Within GGA-PBEsol, monoclinic Ca6Se5 (C2/m, no. 12) is found to have a Debye characteristic temperature from elastic data of 317.2 K. tetragonal Zn2SnSiAs4 (I-42m, no. 121) (-0.8% biaxial strain parallel to (001)) was studied in r²SCAN, where its softest optical mode frequency at q = 0 (negative if unstable) equals 70.94 cm⁻¹. Within r²SCAN, trigonal Al2BPAs2 (P3m1, no. 156) (-0.5% biaxial strain parallel to (0001)) is found to have an out-of-plane strain normal to (0001) of 0.210 %. Within TM, NaCu2Ag3Cl6 (C2) is found to have an electron effective mass of 0.29 mₑ. rhombohedral Sc2SeP (R-3m, no. 166) was studied in HISS, where its average volume per atom equals 19 A^3/atom. Within GGA-PBEsol, zinc-blende AlP (F-43m, no. 216) is found to have a mean κ_lat (T = 300 K) of 84.41 W m-1 K-1 and a κl,avg (300 K, no isotope scattering) of 84.41 W m-1 K-1. Experiment gives it a thermal conductivity of 92 W/(m K) (cubic). Within r²SCAN0, monoclinic YScIn2N4 (P2/m, no. 10) ((001) biaxial strain, ε∥ = +2.4%, ε⊥ = 0) is found to have a calculated smallest valence-to-conduction band gap at the same k-point of 3.704 eV. Within LDA, tetragonal ZrHfIr6 (P4/mmm, no. 123) is found to have a DOS within ~0.2 eV of EF of 0.738 states/eV per atom. Within HSE06, trigonal Cd3Se2Te (P3m1, no. 156) is found to have a softest optical mode frequency at q = 0 (negative if unstable) of 20.41 cm⁻¹. Within GGA-PBEsol, Fe4Ga3 (I4/mmm) is found to have a softest optical mode frequency at q = 0 (negative if unstable) of 108.9 cm⁻¹. Within r²SCAN, monoclinic Mg4TaNbN6 (C2, no. 5) is found to have an electron effective mass of 0.43 mₑ. rhombohedral Mg2STe (R3m, no. 160) (under +1.5% shear between [1-100] and [0001]) was studied in HSE06, where its calculated smallest valence-to-conduction band gap at the same k-point equals 2.324 eV. Within r²SCAN, monoclinic K2PdO3 (C2/m, no. 12) is found to have an average volume per atom of 14 A^3/atom. Within GW (G₀W₀@r²SCAN), monoclinic As4Se3Te3 (Cm, no. 8) is found to have a calculated smallest valence-to-conduction band gap at the same k-point of 0.713 eV. rhombohedral As4Se3 (R-3m, no. 166) was studied in r²SCAN+D3(BJ), where its heat of formation equals -0.1 eV per atom. rhombohedral ScY2Ga2N5 (R3m, no. 160) (at the lattice parameters of ScIn2Ga2N5) was studied in HSE06, where its softest optical mode frequency at q = 0 (negative if unstable) equals -39.48 cm⁻¹.